Simulation summary

Al2CO (P-4m2)
functional: mBEEF
ΔH_f: -1.47 eV atom⁻¹